Calculated properties

Task: estimate the r²SCAN result for a Ga atom (with a share of the trapped electrons; neighbours O at 1.90, 1.90 and 1.93 Å; nearest metal Ga at 2.44 Å; 1.62 Å from the defect) at an O vacancy (charge 0; the missing O was bonded to 2 Ga and 1 Zn; nearest metals Ga at 1.5 Å, Ga at 1.6 Å, Zn at 1.9 Å, Zn at 3.1 Å and Ga at 3.7 Å) in amorphous InGaZnO₄ with a low mass density of 5.24 g cm⁻³ (remark: not checked against measurements; a learned potential made the glass; with the core hole its sign may differ).
Answer: initial-state chemical shift of the Ga 1s binding energy from its mean in the defect-free film 0.54 eV and ΔEB(Ga 1s, initial state) with respect to the same site in the defect-free cell 0.04 eV